DFT results

Ir4MnCa2P3 (P-4m2, no. 115), Cu at the Ir position (Cu_{Ir}) (site 2 of 3), 25% Cu substitution by DFT-r2SCAN (remark: not the ground state) => cell parameter a 4.071 Å, c lattice constant 9.869 Å, mean dopant–neighbour distance over the 4 closest atoms 2.421 Å, ΔV/V (per-atom volumes) 0.204 %
Cd2BeMgTe4 (Cm, no. 8) by OFR2 (remark: doubtful: it includes the strain energy of another functional's geometry) => formation enthalpy -0.54 eV atom⁻¹
ordered In0.5Ga0.5S0.5Te0.5, Co at the Ga position (Co_{Ga}) in a sheet, 1 out of 9 by DFT-PBEsol (remark: doubtful) => vacuum work function 5.17 eV
SnCoFeCuGe (Pmma, no. 51) by vdW-DF2 (remark: doubtful: the cell and its end members may not have kept one structure) => E_mix (ref. CuFeCoGe2 and CuFeCoSn2, both Pmma) 7.215 meV atom⁻¹
AgCuTi2Zr2 (P4mm, no. 99) by DFT-HSE06 => mean atomic volume 18.3 Å3/atom
Cu2ZnGeTe4 (I-4), Cr substituting for Cu (site 2 of 2), 1 in 8 by optPBE-vdW (remark: doubtful: it includes the strain energy of another functional's geometry) => ΔE_sub 0.88 eV
BaIrSnGe (P4/nmm) by DFT-PBEsol => formation enthalpy -0.55 eV atom⁻¹
OsCs2Cl6 (Fm-3m, no. 225), (110) surface plane, 10.8 Å thick film by AM05 (remark: doubtful: it includes the strain energy of another functional's geometry) => surface energy γ 0.13 J/m²
HfZrMoIr (F-43m) by DFT (LDA) => DOS within ~0.4 eV of E_F 0.713 states/eV per atom
W5Ta3C3N5 (Pm, no. 6), neutral missing N atom (v_{N}) (site 2 of 5), 32-site supercell by DFT-PBEsol => DOS within ~0.4 eV of E_F 0.422 states/eV per atom
BiAuMgTe3 (P21/m, no. 11), (100) surface plane, 8.4 Å thick film by DFT-HSE06 (remark: doubtful: the smearing may have much effect on the result) => theoretical energy band gap 0.00 eV
ordered Ga0.4Al0.6Sb0.8P0.2 (Cm, no. 8) by PBEsol+D3(BJ) (remark: doubtful: it includes the strain energy of another functional's geometry) => E_mix (ref. Ga2Al3Sb5 and Ga2Al3P5, both Cm) 30.36 meV atom⁻¹